ωB97X-D3(BJ) predicts that the gas-phase ligand exchange Ta((CH3)3CN)(N(CH3)2)3 + AlH(CH3)2 → TaH((CH3)3CN)(N(CH3)2)2 + Al(N(CH3)2)(CH3)2 has a Ta-H distance (new bond in the first product) of 1.82 Å, a Ta-H Mayer bond order (new bond in the first product) of 0.98, a Hirshfeld charge on the Ta in the first product of 0.59 e, a Al-N distance (new bond in the second product) of 1.78 Å, a Al-N Mayer bond order (new bond in the second product) of 1.14 and a Hirshfeld charge on the Al in the second product of 0.57 e.
ωB97X-D3(BJ) gives the gas-phase abstraction TaH3Cp2 + Br → TaH2Cp2 + HBr a Ta-H distance (reacting bond in the first reactant) of 1.77 Å, a Ta-H Mayer bond order (reacting bond in the first reactant) of 0.92 and a Hirshfeld charge on the Ta in the first reactant of 0.25 e.